First-principles data

SrPd3Sb (space group Imma) by r2SCAN meta-GGA => Drude plasma energy ħΩ_p 3.45 eV, rms band velocity at the Fermi level 5.30 ×10⁵ m/s, resistivity–mean free path product (ρλ) 23.0 ×10⁻¹⁶ Ω m², smallest intraband plasma frequency 2.98 eV, maximum plasma energy ħω_p 3.69 eV, electrical resistivity times electron mean free path (ρ·λ) for transport along the best axis 19.8 ×10⁻¹⁶ Ω m²
Hg2TeO4 (space group C2/c) by r2SCAN+rVV10 => me* 0.49 m₀
La2Cu4Ga3Sn (space group P-4m2) by r2SCAN meta-GGA => reflectance at 450 nm 48 %, reflectance at 550 nm 54 %, reflectance at 633 nm 54 %, reflectance at 650 nm 55 %
Ir2LaScTa (space group I-4m2) by r2SCAN meta-GGA => Fermi-level DOS including spin-orbit effects 0.81 per eV per atom, cohesive energy Ec including the spin-orbit interaction 6.41 eV per atom